{"formula": "the gas-phase dissociation IrCl2(OH) → IrCl2 + OH", "xc": "PBE0-D3(BJ)//ωB97X-D3(BJ)", "remark": "not checked against measurements; a ground state's spin is unsure", "bond dissociation energy at 0 K [eV]": 2.58}